First-principles data

## LaGe2TaO8 [I-4, #82], Ge-site Al (Al(Ge)) (site 1 of 2), sublattice concentration 1/4
r²SCAN results
a: 4.935 Å
c-axis length: 11.08 Å
mean distance between the dopant and its 4 nearest neighbours: 1.794 Å
change in average atomic volume: -0.570 %

## copper indium telluride [I-42d, #122], Te-site Bi (Bi(Te)), sublattice concentration 1/16
r²SCAN results
remark: doubtful: the k-mesh, or the interpolation on it, may be too coarse
a: 6.253 Å
c-axis length: 12.47 Å

## Zn4STe3 [P3m1, #156], Te-site Sb (Sb(Te)) (site 2 of 3), sublattice concentration 1/12
r²SCAN results
a: 4.181 Å
c-axis length: 13.84 Å
mean distance between the dopant and its 4 nearest neighbours: 2.576 Å
change in average atomic volume: -0.277 %

## Mn2CoNi5 [P4/mmm, #123]
r²SCAN results
a: 3.587 Å
c-axis length: 7.022 Å

## InGa6P3As4 [P1, #1]
r²SCAN results
a: 3.978 Å
lattice constant b: 6.901 Å
c-axis length: 11.97 Å

## Li2TaNbO6 [Pmm2, #25], O-site S (S(O)) (next to 1 Nb), sublattice concentration 1/18
PBEsol results
a: 3.853 Å
lattice constant b: 7.747 Å
c-axis length: 4.284 Å
avg. dopant–NN distance: 2.258 Å
change in average atomic volume: 3.541 %

## Cs2Ba3Cu2Sb2S10 [P-1, #2]
r²SCAN results
a: 7.476 Å
lattice constant b: 8.965 Å
c-axis length: 9.419 Å

## Mg7Au [Fm-3m, #225], Mg-site Ca (Ca(Mg)) (next to 12 Mg), sublattice concentration 1/56
r²SCAN results
a: 8.755 Å
mean distance between the dopant and its 12 nearest neighbours: 3.175 Å
change in average atomic volume: 1.354 %

## ScAuGa [P31m, #157], Au-site Ni (Ni(Au)) (next to 6 Ga and 3 Sc), sublattice concentration 1/9
r²SCAN results
a: 7.302 Å
c-axis length: 3.472 Å
mean distance between the dopant and its 9 nearest neighbours: 2.616 Å
change in average atomic volume: -2.114 %

## V3CrMn [C2/c, #15], Mn-site Cu (Cu(Mn)), sublattice concentration 1/6
r²SCAN results
a: 4.090 Å
lattice constant b: 14.60 Å
c-axis length: 4.085 Å
mean distance between the dopant and its 8 nearest neighbours: 2.543 Å
change in average atomic volume: 0.595 %

## beta-Mn-type Mo3Al2C, Mo-site Nb (Nb(Mo)), sublattice concentration 1/12
r²SCAN results
a: 6.874 Å
change in average atomic volume: 0.948 %

## magnesium acetylide [P4_2/mnm, #136], Mg-site Ru (Ru(Mg)), 25% Ru doping
r²SCAN results
a: 3.860 Å
c-axis length: 4.764 Å
mean distance between the dopant and its 2 nearest neighbours: 2.071 Å
change in average atomic volume: -7.162 %

## TaRuCu4 [F-43m, #216]
PBEsol results
a: 6.675 Å
theoretical density: 11.97 g/cm³
mean nearest-neighbour distance: 2.492 Å
Cu–neighbour distance averaged over the 6 closest atoms: 2.360 Å

## ScInTe3 [Cc, #9], Sc-site Y (Y(Sc)), sublattice concentration 1/6
r²SCAN+rVV10 results
a: 4.304 Å
lattice constant b: 21.94 Å
c-axis length: 7.097 Å
mean distance between the dopant and its 6 nearest neighbours: 3.069 Å
change in average atomic volume: 1.501 %

## Li2TlAsI6 [R-3]
HSE06 results
a: 7.337 Å
c-axis length: 24.74 Å
theoretical density: 4.555 g/cm³
mean nearest-neighbour distance: 2.949 Å
minimum interatomic distance: 2.864 Å

## Pd3Se2 [R32, #155]
r²SCAN results
a: 6.456 Å
c-axis length: 7.853 Å

## BaSr3Ti4O12 [P4/mmm, #123], Sr-site K (K(Sr)) (site 1 of 2), sublattice concentration 1/6
r²SCAN results
a: 3.930 Å
c-axis length: 15.74 Å
mean distance between the dopant and its 12 nearest neighbours: 2.809 Å
change in average atomic volume: 0.213 %

## MgLaSn [P63/mmc]
r²SCAN results
a: 4.831 Å
c-axis length: 17.02 Å

## Au2Ag [I4/mmm, #139], Ag-site Cd (Cd(Ag)), sublattice concentration 1/9
r²SCAN results
a: 2.873 Å
c-axis length: 12.73 Å
mean distance between the dopant and its 12 nearest neighbours: 2.913 Å
change in average atomic volume: 0.544 %

## SnSi9 [Cm, #8], Si-site P (P(Si)) (site 1 of 5), sublattice concentration 1/27
r²SCAN results
a: 6.777 Å
lattice constant b: 19.57 Å
c-axis length: 3.922 Å
mean distance between the dopant and its 4 nearest neighbours: 2.358 Å
change in average atomic volume: -0.837 %

## wurtz-stannite AgCd2GaS4, Cd-site Cu (Cu(Cd)), sublattice concentration 1/8
r²SCAN results
a: 8.126 Å
lattice constant b: 6.832 Å
c-axis length: 6.605 Å
mean distance between the dopant and its 4 nearest neighbours: 2.316 Å
change in average atomic volume: -2.347 %

## stannite copper zinc germanium selenide [I-42m, #121], Cu-site Cr (Cr(Cu)), sublattice concentration 1/8
r²SCAN results
a: 5.601 Å
c-axis length: 11.29 Å
mean distance between the dopant and its 4 nearest neighbours: 2.508 Å
change in average atomic volume: 1.625 %

## alpha-Sr2VO4 [I4/mmm, #139], O-site P (P(O)) (next to 1 V), sublattice concentration 1/20
r²SCAN results
a: 3.841 Å
c-axis length: 12.89 Å
avg. dopant–NN distance: 2.227 Å
change in average atomic volume: 3.972 %

## Ba2PtCuSb2 [P-6m2, #187]
r²SCAN results
a: 4.566 Å
c-axis length: 9.854 Å